compound & symmetry & theory & E_form [eV per atom] \\
\hline
NbPdSe5 & Cmcm & r²SCAN+rVV10 & -0.58 \\
Zn3PBr2Cl & Pm & r²SCAN+rVV10 & -0.84 \\